BiSbSeTe2 [C2/m] (ordered C2/m structure with 67% unlike-atom pairs) was studied in PET-OMAD-S+D3(BJ) (machine-learned potential), where its E_rel (reference: C2/m ordering, 56% unlike pairs) equals 1.147 meV atom⁻¹. Within PET-OMat-S+D3(BJ) (machine-learned potential), Sn3S2Se4 [C2/m] (ordered C2/m structure with 33% unlike-atom pairs) is found to have an E_rel (reference: C2/m ordering, 56% unlike pairs) of -1.420 meV atom⁻¹.